Calculated properties

formula	space group	method	E$_{form}$ [eV per atom]
Ba$_{10}$MnO$_{20}$Ru$_{4}$	I4/mmm	r2SCAN+U	-2.4
Ti3Pd4Sb4	I-42m	r²SCAN	-0.7
Ba3CmSe7	Imm2	r2SCAN+rVV10	-1.7
Cu5Si2Se7	C2	r²SCAN	-0.4
Ca$_{2}$InNi$_{2}$	Immm	r²SCAN	-0.3
BaCu$_{2}$F$_{8}$Pb	I422	r²SCAN	-2.6
Co$_{2}$VZr$_{2}$	Immm	r²SCAN	-0.2
Cl$_{6}$MnSr	C2/c	r2SCAN+U+rVV10	-1.7
AlAu$_{8}$Ti$_{2}$	Immm	r²SCAN	-0.3
Li8Hg3	R-3m	r²SCAN	-0.3
Fe$_{12}$P$_{5}$	R32	r²SCAN	-0.3
Cl$_{5}$La$_{3}$O$_{4}$Ti	Pnma	r²SCAN	-3.2